zinc-blende cadmium oxide | DFT (PBEsol) | speed of sound (longitudinal, polycrystalline): 4.387 km/s | v$_t$ (polycrystal): 1.548 km/s | θ$_D$ from elastic constants: 206.7 K [expt.: CdO (NaCl structure, Fm-3m): Debye temperature = 255 K (diffraction, divalent-ion scattering factors, X-ray Debye-Waller factors)]
LiAg$_2$NbSeS$_3$ in Cm, No. 8 | DFT (PBEsol) | speed of sound (longitudinal, polycrystalline): 2.989 km/s | v$_t$ (polycrystal): 1.643 km/s | θ$_D$ from elastic constants: 182.4 K
barium manganese bismuth oxide BaMn$_2$Bi$_2$O in P4/mmm, No. 123 | DFT (PBEsol) | speed of sound (longitudinal, polycrystalline): 3.363 km/s | v$_t$ (polycrystal): 1.820 km/s | θ$_D$ from elastic constants: 213.5 K
intermetallic Mo$_3$Co in Pm$\bar{3}$n, No. 223 | MACE-MPA-0 (machine-learned potential) | speed of sound (longitudinal, polycrystalline): 6.227 km/s | v$_t$ (polycrystal): 3.042 km/s | θ$_D$ from elastic constants: 415.6 K
MnCoNiZn in F-43m | PET-OMat-S (machine-learned potential) | speed of sound (longitudinal, polycrystalline): 5.617 km/s | v$_t$ (polycrystal): 3.069 km/s | θ$_D$ from elastic constants: 447.9 K
sodium scandium ruthenium hydride NaScRuH$_6$ in F$\bar{4}$3m, No. 216 | PET-OMAD-S (machine-learned potential) | speed of sound (longitudinal, polycrystalline): 5.615 km/s | v$_t$ (polycrystal): 3.110 km/s | θ$_D$ from elastic constants: 507.8 K
Ba$_2$ZrGeO$_6$ in Fm$\bar{3}$m, No. 225 | PET-OMAD-S (machine-learned potential) | speed of sound (longitudinal, polycrystalline): 6.572 km/s | v$_t$ (polycrystal): 3.800 km/s | θ$_D$ from elastic constants: 532.8 K
palladium platinum arsenide Pd$_3$PtAs$_8$ in R$\bar{3}$, No. 148 | DFT (PBEsol) | speed of sound (longitudinal, polycrystalline): 5.108 km/s | v$_t$ (polycrystal): 2.793 km/s | θ$_D$ from elastic constants: 354.7 K